| compound | symmetry | case | functional | remark | calculated band gap [eV] | measured |
|---|---|---|---|---|---|---|
| orthorhombic calcium tin zinc antimonide (CaSnZnSb$_{2}$) | Cmc2$_{1}$, No. 36 | - | PBEsol | - | 0.0 | - |
| orthorhombic cesium potassium chloride (CsK$_{3}$Cl$_{4}$) | Cmmm, No. 65 | - | HSE06 | - | 6.2 | - |
| orthorhombic Cd$_{3}$Hg$_{3}$SeTe$_{5}$ | Pmm2, No. 25 | - | PBE0 | - | 1.1 | - |
| tetragonal intermetallic Ag$_{8}$Al | I4/mmm, No. 139 | - | HSE06 | - | 0.0 | - |
| Nb3Mo5 | C2 | - | r2SCAN | - | 0.0 | - |
| Hf2N2S | P-3m1 | +1.5% uniaxial strain along [0001] | HSE06 | - | 1.4 | - |
| rhombohedral TlAsF$_{6}$ (thallium hexafluoroarsenate) | R-3, No. 148 | - | r2SCAN+SOC | - | 5.3 | - |
| trigonal potassium silver platinum fluoride (KAgPtF$_{6}$) | P312, No. 149 | - | HSE06 | - | 4.1 | - |
| trigonal TiSi$_{2}$C$_{3}$ | P3m1, No. 156 | under 15 GPa pressure | M06-2X | - | 3.9 | - |
| tetragonal GaAs (gallium arsenide) | P4$_{2}$/mnm, No. 136 | biaxially strained by +3.6% in the (001) plane, cell otherwise fixed | GW (G0W0@HSE06) | - | 1.0 | unstrained GaAs (zincblende, F-43m): band gap 1.4 eV |
| orthorhombic Sb$_{2}$O$_{5}$ (antimony pentoxide) | Fdd2, No. 43 | biaxially strained by -1% in the (001) plane | HSE06 | - | 2.8 | Sb2O5 (phase not stated): band gap 3.0 eV (anodic passive film on the metal) |
| orthorhombic intermetallic Ca$_{2}$AuBi | Immm, No. 71 | - | HISS | doubtful: the k-points may have missed a band edge, or a crossing of bands | 0.0 | - |
| orthorhombic SrYAgSeTe$_{2}$ | Cmcm, No. 63 | - | r2SCAN | - | 1.3 | - |
| monoclinic Bi$_{3}$SbS$_{3}$Te$_{3}$ | Pm, No. 6 | - | HSE06+D3(BJ) | - | 0.8 | - |
| rhombohedral intermetallic Co$_{2}$NiCu$_{3}$Sn$_{6}$ | R-3, No. 148 | under 16 GPa pressure | HSE06 | - | 0.0 | - |
| orthorhombic sodium silver fluoride (Na$_{2}$AgF$_{3}$) | Immm, No. 71 | - | vdW-DF3-opt1 | - | 1.3 | - |
| AlAs (aluminum arsenide) | - | - | evGW0@r2SCAN | - | 2.3 | band gap 2.16 eV (cubic, indirect) |
| rhombohedral GaAl$_{3}$SbAs$_{3}$ | R3m, No. 160 | -2.4% [1-100] uniaxial strain | PBEsol | - | 0.1 | - |
| orthorhombic niobium carbide (Nb$_{3}$C) | Immm, No. 71 | - | WC | - | 0.0 | - |
| Cd6SeSTe4 | #5 | lattice fixed to that of Hg6SeSTe4 | r2SCAN | - | 0.2 | - |
| tetragonal intermetallic WRh | P4/nmm, No. 129 | - | HSE06 | - | 0.0 | WRh (phase not stated): band gap 0 eV (a metal, no gap) |
| hexagonal intermetallic ScTi | P-6m2, No. 187 | superlattice, 1/1 stacking | PBEsol | - | 0.0 | - |
| Cu2CdSiS2Te2 | Fmm2 | - | r2SCAN | - | 0.7 | - |
| trigonal ZrSn$_{2}$S$_{3}$Se$_{3}$ | P3m1, No. 156 | -0.75% [11-20] uniaxial strain | sX-LDA | - | 1.0 | - |